| Crystal | Symmetry | System | Functional | ¹¹B isotropic HFCC [MHz] | ¹¹B anisotropic hyperfine constant b (A∥ = a + 2b) [MHz] | Boron-11 quadrupole coupling constant (QCC) [MHz] | Voronoi spin population of the atom [electrons] |
|---|---|---|---|---|---|---|---|
| BN | F-43m | Ni_B, charge 0, spin 3/2, about Td symmetry, nucleus: B with 4 N at 1.55 to 1.56 Å, 5.12 Å from the atom with the most spin, mean of 12 alike | DD-PBE0 on HSE06 geometries | 0.23 | 0.20 | 0.09 | 0.002 |